DFT results

r2SCAN+U run on V3O5F (space group P-1) finished: calculated energy band gap = 0.6 eV
DFT (r2SCAN) run on tetragonal Ni5Cu2Sn (space group #139) finished: dNN(Ni–Cu) = 2.45 angstrom, first-neighbor distance r(Ni–Ni) = 2.58 angstrom, dNN(Ni–Sn) = 2.58 angstrom
DFT (r2SCAN) run on monoclinic RhSbAs (space group #14) finished: conduction-band density-of-states effective mass = 1.3 m_e, Nc at 300 K = 3.8e+19 per cm³, energy separation between the two lowest conduction bands = 0.00 eV, hole effective mass = 0.41 m_e, mh* (DOS) = 1.1 m_e, effective density of states in the valence band at 300 K = 2.8e+19 per cm³
r2SCAN+rVV10 run on Ba(NH3)2Se2 (space group P-1) finished: in-plane electron effective mass = 0.83 m_e, conduction-band density-of-states effective mass = 0.70 m_e, Nc at 300 K = 1.5e+19 per cm³, energy separation between the two lowest conduction bands = 0.36 eV, hole effective mass = 1.4 m_e, hole effective mass parallel to the layers = 0.95 m_e